Calculated properties

Task: estimate the PBEsol result for Hf₄Co₂Ni₂Si₅Ge₃ (Cm, no. 8).
Answer: formation energy -0.61 eV/atom

Task: estimate the EAM (force field) result for the Pd-Pt-Ni compound PdPt₃Ni₆ (Pm, no. 6).
Answer: bulk modulus 200 GPa

Task: estimate the PBEsol result for a (112̄0) slab of vanadium manganese cobalt silicide V₂Mn₃CoSi₂ (R3m, no. 160) (9.9 Å slab) (remark: doubtful).
Answer: magnetic moment 0.22 μB/atom

Task: estimate the PBEsol result for neutral V_B in barium cobalt boride BaCo₂B₂ (I4/mmm, no. 139) (periodic cell with 25 atoms).
Answer: density of states within about 0.4 eV of the Fermi level 0.622 states/eV per atom